DFT results

GGA-PBEsol gives substitutional Be in cubic carbon (space group Fd3̄m) (charge +1, 3 unpaired electrons) (remark: from a small supercell, whose images affect the defect strongly) an on-site force constant of Be along the softest direction of 18.6 eV/Å², an on-site force constant of Be along the intermediate principal axis of 19.2 eV/Å² and a Be self-force constant along the stiffest principal axis of 19.2 eV/Å².